CCSD(T)//ωB97X-D3(BJ) predicts that dissociative ionization of gaseous PdO(OH) into Pd(OH) + O⁺ + 2 e⁻ by electron impact (remark: not checked against measurements) has a thermochemical threshold at 0 K of 16.34 eV.

PBEsol on r2SCAN geometries predicts that interstitial O (3.3 Å into the electrode from the electrode's outer plane; nearest its centre are O at 0.0 Å, Ta at 2.0 Å and Ta at 2.0 Å) in a stack of sandwich of non-crystalline Al<sub>2</sub>O<sub>3</sub> between TaN(001) slabs (oxygen content raised by 4.8 atoms per nm²) (remark: atoms' shifts narrowly missed their lab check; one small model of the interface; the stack has a lower, rebuilt form; includes a wider rearrangement of the stack) has an initial-state N 1s XPS shift produced by the defect at a single atomic site 3.4 Å from its center of 0.06 eV, a defect-induced Ta 4f XPS binding energy shift in the initial-state approximation for the one atom of the lower-valued of 2 types located 3.4 Å from the center of the defect of -0.22 eV, a defect-induced ΔE<sub>B</sub>(Ta 4f) (initial state, one atom 3.4 Å from the defect center, higher of 2 distinct values there) of 0.01 eV, a defect-induced Ta 4f XPS binding energy shift in the initial-state approximation for the one atom of the lower-valued of 2 types located 3.5 Å from the center of the defect of -0.11 eV, a defect-induced ΔE<sub>B</sub>(Ta 4f) (initial state, one atom 3.5 Å from the defect center, higher of 2 distinct values there) of 0.20 eV and an initial-state N 1s XPS shift produced by the defect at a single atomic site 3.5 Å from its center of -0.14 eV.

LAK on r2SCAN geometries gives an O atom (bonded to 1 In and 2 Zn at 1.87 to 2.08 Å) in amorphous In-Zn mixed oxide with a molar In-to-Zn ratio of 1:3 (pristine, quenched model 4) (remark: such values missed their lab check; a learned potential made the glass) a ¹⁷O QCC (C_Q) of 3.37 MHz.

optB88-vdW//rev-vdW-DF2 predicts that the reaction 2 MoOCl4(g) + 7/6 Si3H8(g) → MoSi2(s) + MoO2Cl2(g) + 3/2 SiCl4(g) + 14/3 H2(g) (remark: this method missed its lab check, putting depositions too far uphill) has a ΔE<sub>rxn</sub> (electronic) of -5.02 eV, a Gibbs reaction energy at 200 °C, all gases at 1 bar each of -6.99 eV, a Gibbs reaction energy at 300 °C, all gases at 1 bar each of -7.36 eV and a Gibbs reaction energy at 400 °C, all gases at 1 bar each of -7.72 eV.